Within r2SCAN + T-matrix and Boltzmann transport, Ni in an interstitial position (Niᵢ) in 4H-SiC (4H polytype, charge +1, 1 unpaired electron(s), no free-carrier scattering, 1×10²⁰ defects/cm³, direction-averaged) (remark: this method missed its lab check on dopants that give free carriers; the defect's scattering is probably a little low; leaves out scattering by the defect's spin or reorientation; rough, as its electronic state depends on the k-points) is found to have a phonon thermal conductivity kph at 300 K for a Casimir length of 20 nm of 24.3 W m-1 K-1, a phonon thermal conductivity kph at 300 K for a Casimir length of 100 nm of 49.3 W m-1 K-1 and a phonon thermal conductivity kph at 300 K for a Casimir length of 1000 nm of 79.4 W m-1 K-1.
Within r2SCAN + T-matrix and Boltzmann transport, P on O's site in monoclinic HfO2 [P21/c] (threefold O site, charge -1, P relaxed off the site, no free-carrier scattering, averaged over directions) (remark: this method missed its lab check on dopants that give free carriers; the defect's scattering is probably a little low; the host's anharmonic force constants fit less well than usual) is found to have a lattice heat conductivity for 1 × 10¹⁷ defects per cubic centimetre at 300 K of 13.0 W m-1 K-1, a κ_lat(300 K) at a defect concentration of 1×10¹⁸ cm⁻³ of 13.0 W m-1 K-1, a κL at 300 K with 1 × 10¹⁹ defects/cm³ of 12.6 W m-1 K-1, a 300 K lattice thermal conductivity at a defect density of 1E20 cm-3 of 10.1 W m-1 K-1 and a phononic thermal conductivity at 300 K with 1 × 10²¹ defects per cubic centimetre of 5.17 W m-1 K-1.
Within r2SCAN + T-matrix and Boltzmann transport, Na in an interstitial position (Naᵢ) in GaN (1×10²⁰ cm⁻³ of defects in the +1 charge state, neglecting phonon-carrier scattering) (remark: this method missed its lab check on dopants that give free carriers; the defect's scattering is probably a little low) is found to have a κL (⊥ c, 300 K) of 146 W m-1 K-1 and a lattice thermal conductivity along the c axis at 300 K of 140 W m-1 K-1.
A C substitutional on O (CO) in monoclinic ZrO₂ (O_3c site, defect charge -2, N_def = 1×10²⁰ cm⁻³, scattering by carriers omitted, directional average) was studied in r2SCAN + T-matrix and Boltzmann transport (remark: this method missed its lab check on dopants that give free carriers; the defect's scattering is probably a little low; the host's anharmonic force constants fit less well than usual), where its κL (300 K, defect IFC perturbation only) equals 9.44 W m-1 K-1.